First-principles data

HSE predicts that tetragonal TaNb2Ge2(100) (#127) (10.2 Å thin film) has an electronic density of states near the Fermi level (within about 0.2 eV) of 0.394 states/eV per atom.
LDA gives monoclinic Y6AsN2S2(110) (#12) (5.3 Å thin film) an electronic density of states near the Fermi level (within about 0.2 eV) of 0.922 states/eV per atom.
GGA-PBEsol predicts that monoclinic Hf2Te(100) (#12) (7.5 Å thin film) has an electronic density of states near the Fermi level (within about 0.2 eV) of 0.902 states/eV per atom.
HSE gives tetragonal ZrVAg(100) (#129) (10.7 Å thin film) an electronic density of states near the Fermi level (within about 0.2 eV) of 0.708 states/eV per atom.